DFT results

Within an optimally tuned hybrid (PBE-based, with a spin-orbit correction), tetragonal AgAlHg2S4 [I-42m] is found to have a calculated smallest vertical gap minus fundamental gap at the optimally tuned hybrid level of 0.02 eV.
Within an optimally tuned hybrid (PBE-based, with a spin-orbit correction), La2Zr2O7 [Fd-3m] is found to have a calculated smallest vertical gap minus fundamental gap at the optimally tuned hybrid level of 0.00 eV.